W3B2 (201) in P4/mbm was studied in r2SCAN (remark: on (201), with the saddle 0.25 eV below the gas), where its barrier to splitting gaseous H2O in r2SCAN equals 0.00 eV.

Within r2SCAN, NiBe3 (110) in I4/mmm (remark: on (110), with the saddle 0.22 eV below the gas) is found to have a barrier to splitting gaseous H2O in r2SCAN of 0.00 eV.

Within r2SCAN, TmFe2Al (001) in Pmma (remark: on (001), with the saddle 0.51 eV below the gas) is found to have a barrier to splitting gaseous H2O in r2SCAN of 0.00 eV.

Within r2SCAN, MgAg4In (100) in C2/m (remark: on (100), O next to Mg, H to Ag) is found to have a barrier to splitting gaseous H2O in r2SCAN of 0.37 eV, a barrier to splitting adsorbed H2O in r2SCAN of 1.05 eV and a transition-state energy for splitting H2O in r2SCAN of 0.37 eV.

Tc3Ni (0001) in P63/mmc was studied in r2SCAN (remark: on (0001), next to Tc), where its barrier to splitting gaseous H2O in r2SCAN equals 0.18 eV, its barrier to splitting adsorbed H2O in r2SCAN equals 0.66 eV and its transition-state energy for splitting H2O in r2SCAN equals 0.18 eV.

Within r2SCAN, Sr2NiRh3 (0001) in R-3m (remark: on (0001), with the saddle 0.76 eV below the gas) is found to have a barrier to splitting gaseous H2O in r2SCAN of 0.00 eV.

Within r2SCAN, Ta7Mo (041) in Cmmm (remark: on (041), with the saddle 0.64 eV below the gas) is found to have a barrier to splitting gaseous H2O in r2SCAN of 0.00 eV.

Y2Cu2Pb (041) in Cmmm was studied in r2SCAN (remark: on (041), with the saddle 0.54 eV below the gas), where its barrier to splitting gaseous H2O in r2SCAN equals 0.00 eV.

Within the study of a molecule's splitting in DFT (r²SCAN, on a path from the gas that only a learned potential relaxed), the (112) surface of Sr3SiO5 in I4/mcm (remark: on (112)) is found to have a barrier to splitting gaseous H2O in r2SCAN of 0.00 eV.

Nb7Fe6 mu phase (0001) was studied in r2SCAN (remark: on the Nb side of (0001), with the saddle 0.59 eV below the gas), where its barrier to splitting gaseous H2O in r2SCAN equals 0.00 eV.

Within r2SCAN, Ta2Cr2C3 (0001) in R-3m (remark: on (0001), with the saddle 0.07 eV below the gas) is found to have a barrier to splitting gaseous H2O in r2SCAN of 0.00 eV.

TiWNi6 (001) in Pmm2 was studied in r2SCAN (remark: on the first side of (001), with the saddle 0.14 eV below the gas), where its barrier to splitting gaseous H2O in r2SCAN equals 0.00 eV.